pristine (001) facet of C54-type TiSi2, C atom (bonded to 3 H and C; C-C 1.50 Å) of intact adsorbed acetylacetone (enol), at a coverage of 0.64/nm² by RPBE ΔSCF on r2SCAN+rVV10 geometries (remark: its lab check passed, but had no case like this; the thin slab distorts; the surface is metastable, as it has a lower form; the hole is probably overscreened in this small cell; a charge-transfer final state, so the main line may lie higher) → core-level C 1s binding energy (from the Fermi level, calibrated to one measured line) 285.71 eV
ZrO2(-111) (monoclinic, hydroxylated, bridging OH at 4.5 nm⁻²), C atom (in C4H10O3P; bonded to 2 H and 2 C; one of 2 alike) of reacted BuPO3H2 (split into C4H10O3P (on Zr) and H (on O)), at a coverage of 0.75/nm² by PBEsol ΔSCF on r2SCAN+rVV10 geometries (remark: its lab check passed, but had no case like this; other products may be lower) → core-level C 1s binding energy (from the vacuum level of the adsorbate-free surface, calibrated to one measured line) 289.95 eV